With hybrid DFT (HSE06), we obtain for monoclinic Mg$_4$Zn$_{12}$S$_4$Te$_{11}$I (Cm) a computed occupied-unoccupied gap of 0.000 eV.
With hybrid DFT (HSE06), we obtain for Ag replacing Fe (Ag$_{\mathrm{Fe}}$) in α-BiFeO$_3$ (1 in 8) an a of 5.605 Å, a c-axis length of 14.06 Å, a mean dopant-site bond length (CN = 6) of 2.149 Å and a ΔV/V (per-atom volumes) of 1.533 %.
With r2SCAN+rVV10, we obtain for Mg replacing Ni (Mg$_{\mathrm{Ni}}$) in gamma-Ni$_2$SiO$_4$ (1 in 8) a net spin magnetic moment per cell of 14 μB and a largest local magnetic moment (spin contribution) of 1.659 μB.
With DFT (PBEsol), we obtain for orthorhombic antiperovskite Ba$_3$GeO a formation energy per atom of -1.39 eV atom⁻¹.
With DFT (r2SCAN), we obtain for IrInO4 (P2/c) an a of 4.607 Å, a unit-cell parameter b of 5.752 Å, a c-axis length of 5.322 Å, a mass per unit volume of 8.748 g/cm^3, an average distance from each atom to its closest neighbor of 1.969 Å and a conventional unit-cell parameter β of 92.93 °.
With DFT-LDA, we obtain for a (010) slab of orthorhombic MoBiO$_4$ (Pnc2) (5.4 Å film) (remark: doubtful) a work function of 4.64 eV.
Calculations on a (11$\bar{2}$0) slab of rhombohedral NaN$_3$ (10.9 Å film) with DFT (PBEsol) yield an ionization potential of 5.39 eV.
Calculations on the (10-10) surface of SrSn2Se3 (P-3m1) (3.7 Å film) with DFT (PBEsol) yield an average distance from each atom to its closest neighbor of 2.658 Å, a distance between the top and bottom atomic planes of the slab of 2.288 Å and a shortest nearest-neighbor distance of 2.540 Å.
With DFT (r2SCAN), we obtain for monoclinic CsKCdPbO$_4$ (P2/m) a mean nearest-neighbour (NN) distance of potassium for a coordination number of 6 of 2.953 Å and a mean nearest-neighbour (NN) distance of cesium for a coordination number of 6 of 2.917 Å.
With PET-MAD-S 1.6+D3(BJ) (machine-learned potential), we obtain for an atomically thin sheet of monoclinic Hf$_2$Sn$_3$S$_9$Se (Cm) (1 layer) a formation energy per atom of -1.00 eV atom⁻¹.
Calculations on Se replacing As (Se$_{\mathrm{As}}$) (next to 3 Ga and 1 In) in monoclinic InGa$_3$N$_2$As$_2$ (Pm) (1 in 8) with r2SCAN+SOC yield an electronic density of states near the Fermi level (within about 0.4 eV) of 0.069 states/eV per atom.
With DFT (PBEsol), we obtain for a (11$\bar{2}$0) slab of rhombohedral Mg$_2$LaAu$_4$Zn (R$\bar{3}$m) (6.8 Å film) an electronic density of states near the Fermi level (within about 0.2 eV) of 0.607 states/eV per atom.
Calculations on the (101) surface of W3RuIr2 (P4/mmm) (5.4 Å film) with DFT (PBEsol) yield an electronic density of states near the Fermi level (within about 0.2 eV) of 0.836 states/eV per atom.
With r2SCAN+D3(BJ)-ATM+SOC, we obtain for a neutral H interstitial in ZrInSb2 (Amm2) (24-atom cell, from the pure elements) (remark: doubtful: it includes the strain energy of another functional's geometry) a formation energy E$_f$ of 0.72 eV.
Calculations on trigonal HfSnS$_3$Te (P3m1) with SCAN+rVV10 (remark: doubtful) yield an electronic density of states near the Fermi level (within about 0.4 eV) of 0.236 states/eV per atom.
Calculations on the (001) surface of LaTiO3 (C2/m) (11.7 Å film) with HISS+SOC yield an ionization potential of 2.73 eV.
With DFT (PBEsol), we obtain for a neutral Cu interstitial in RaCuB2O5 (C2) (27-atom cell) a largest local magnetic moment (spin contribution) of 0.555 μB.
With DFT (PBEsol), we obtain for MgTaPt2 (P4/mmm) a compression modulus of 179 GPa.
With PBE0-1/3+SOC, we obtain for Al substituting for Ga (site 2 of 2) in In4Ga3Sb7 (I-4m2) (1 in 6) a computed width of the largest electronic gap close to E$_F$ of 1.157 eV and a computed occupied-unoccupied gap of 1.157 eV.
With TPSS, we obtain for a neutral missing Al atom (v$_{\mathrm{Al}}$) (next to 6 Al and 6 Ti) in HfGa2-type TiAl$_2$ (24-atom cell) an electronic density of states near the Fermi level (within about 0.4 eV) of 0.520 states/eV per atom.
With rVV10, we obtain for monoclinic TaMo$_2$S$_6$ (Cm) a cell volume per atom of 18.9 Å³ per atom.
Calculations on Cd substituting for Al (next to 8 Al and 4 W) in Ti2WAgAl8 (P4mm) (1 in 16) with MS2 (remark: doubtful: it includes the strain energy of another functional's geometry) yield an energy of substitution of 0.79 eV.
Calculations on a (110) slab of cubic MgTiIrGa (F$\bar{4}$3m) (15.3 Å film) with DFT (PBEsol) yield a specific surface energy of 1.81 J m-2.
With DFT (r2SCAN), we obtain for tetragonal CdZnSi$_2$As$_4$ (I$\bar{4}$) a formation energy per atom of -0.23 eV atom⁻¹.